We ran LDA on Pd2HgMgO4 [C2/m, #12] and found that its cell volume per atom is 12.5 Å³/atom.
When BaSrNb2O6 [P4/mmm, #123] is calculated with MACE-MPA-0 (machine-learned potential), the cell volume per atom is 13.9 Å³/atom.
We ran GFN1-xTB (tight binding) on V2CN [P4/mmm, #123] (biaxially strained by -1.6% in the (110) plane) and found that its cell volume per atom is 8.3 Å³/atom.
We ran SevenNet-0 (machine-learned potential) on LuScTa2O8 [P2, #3] (under uniaxial strain of +2.25% in the [001] direction) and found that its cell volume per atom is 12.4 Å³/atom.